First-principles data

Within HSE12, Rh3PtAl4 [Pmmm] is found to have a density of states within about 0.2 eV of the Fermi level of 0.161 states/eV per atom. Within rVV10, PbZr$_2$GeS$_6$Se$_2$ [Cm] (+1% equibiaxial strain in (100)) is found to have an energy relative to the unstrained cell of 1.057 meV/atom and a mean in-plane stress, positive in tension of 0.698 GPa. Within PET-MAD-S 1.6 (machine-learned potential), CdK$_2$F$_6$ [Fm$\bar{3}$m] is found to have a formation energy of -2.11 eV per atom. AgPt$_2$Sc [I4/mmm] was studied in r²SCAN, where its density of states within about 0.2 eV of the Fermi level equals 0.328 states/eV per atom, its mean Fermi velocity equals 6.563 10⁵ m/s, its Drude plasma energy (mean over directions) equals 5.011 eV, its Drude plasma energy (in the basal plane) equals 4.833 eV, its Drude plasma energy (along c) equals 5.351 eV and its resistivity times mean free path, ρλ (mean over directions) equals 14.29 10⁻¹⁶ Ω m².